DFT results

[optB86b-vdW on r2SCAN geometries] cubic NbC (niobium(IV) carbide) (Fm-3m), solute V atoms, chemical potentials bounded by the elemental phases or spontaneous vacancy formation, competing compounds not considered (remark: the same calculation in r2SCAN missed its lab check; this route is in doubt): equilibrium activation energy of diffusion by Nb vacancies, from its most stable site (Nb-rich) = 8.11 eV, equilibrium activation energy of diffusion by Nb vacancies, from its most stable site (C-rich) = 7.98 eV
[r2SCAN] NbN (P-6m2), dissolved Rh, rich limits set by the pure elements or spontaneous vacancies, ignoring other compounds (remark: this method missed its lab check): equilibrium activation energy of diffusion by Nb vacancies, from its most stable site (Nb-rich) = 5.55 eV, equilibrium activation energy of diffusion by Nb vacancies, from its most stable site (N-rich) = 2.89 eV